DFT results

crystal  case  method  remark  result
amorphous indium gallium zinc oxide with an atomic ratio of In:Ga:Zn = 4:1:1  O atom (bonded to 3 In and 1 Ga; 3.26 Å from the defect) at an O vacancy (charge 0; the missing O was bonded to 2 In and 1 Ga; nearest metals In at 1.3 Å, In at 1.9 Å, Ga at 2.6 Å, Zn at 3.1 Å and In at 3.9 Å)  DFT (r2SCAN)  such values missed their lab check; a learned potential made the glass  electric quadrupole coupling constant C_Q of the O-17 nucleus -1.80 MHz; ηQ 0.47
reaction Al(dmap)(CH3)2* → Al(CH3)2* + dmap* on Al/Cu-terminated θ-CuAl2(101)  dmap: 1-dimethylamino-2-propoxide  rev-vdW-DF2  this method missed its lab check; DFT didn't follow the whole path  activation energy from the adsorbed reactant 0.79 eV; ETS relative to the gas-phase reactant -0.68 eV
overall reaction 5 Mo(CO)6(g) + 9 SiH2Cl2(g) → Mo5Si3(s) + 6 SiHCl3(g) + 30 CO(g) + 6 H2(g)  -  optB88-vdW//rev-vdW-DF2  this method missed its lab check, putting depositions too far uphill  ZPE-uncorrected reaction energy (electronic energies only) 22.15 eV; Gibbs free energy of reaction at 200 °C and 1 bar partial pressure of each gas 2.14 eV; Gibbs free energy of reaction at 300 °C and 1 bar partial pressure of each gas -1.63 eV; Gibbs free energy of reaction at 400 °C and 1 bar partial pressure of each gas -5.37 eV
interface-adjacent O interstitial in the Al2O3/GaN(0001) heterostructure  3.8 Å into the amorphous Al2O3 from interface 1, the Ga face, (0001), of GaN against Al2O3, bonded to 2 Al + 1 O at charge 0, bonded to 3 Al at charge -2, Fermi level at the VBM of GaN, against O2 molecules  HISS  one site in one model; not checked against measurements  defect formation energy in charge state 0 0.62 eV; defect formation energy in charge state -1 2.38 eV; defect formation energy in charge state -2 3.47 eV